First-principles data

crystal  symmetry  functional  distance to the next valence band [eV]
Sr<sub>5</sub>SeS<sub>4</sub>  C2/m, monoclinic  r2SCAN+rVV10  0.00
Al2O3  Pnnm  DFT-r2SCAN  0.00
K<sub>3</sub>NdHo<sub>2</sub>S<sub>6</sub>  C2/m, monoclinic  r2SCAN+rVV10  0.00
NbFeRuAl  F-43m, cubic  DFT-r2SCAN  0.00
NaTlS3  Cm  r2SCAN+rVV10  0.89
LiBF4·H2O  Pnna  DFT-r2SCAN  0.00
Ca<sub>3</sub>(BO<sub>3</sub>)<sub>2</sub> (tricalcium diborate)  P-1, triclinic  DFT-r2SCAN  0.51
Mg<sub>2</sub>Te<sub>3</sub>  C2/c, monoclinic  r2SCAN+rVV10  0.22
Cs<sub>3</sub>HoY<sub>2</sub>Se<sub>6</sub>  C2/m, monoclinic  r2SCAN+rVV10  0.00
KLiPbO3  P21/m  DFT-r2SCAN  0.04
KNaCuBr<sub>3</sub>  P2<sub>1</sub>/m, monoclinic  r2SCAN+rVV10  0.07
LiCe<sub>2</sub>N<sub>3</sub>  Immm, orthorhombic  DFT-r2SCAN  0.64
Li3AcP2  P-3m1  DFT-r2SCAN  0.00
PbSeCl  C2/m  r2SCAN+rVV10  0.15
Sr<sub>4</sub>AsSe<sub>2</sub>I  P2/m, monoclinic  r2SCAN+rVV10  0.26
C<sub>6</sub>H<sub>8</sub>BrNO  P2<sub>1</sub>/c, monoclinic  r2SCAN+rVV10  0.00